Calculated properties

Cu2 Sc1 Zn1 [P4/mmm], P4/mmm site ordering, fraction of unlike pairs = 33%
functional: r²SCAN
DOS near E_F (about ±0.4 eV): 0.518 states/eV per atom
total energy with respect to the Fm-3m-ordered phase: 87.61 meV per atom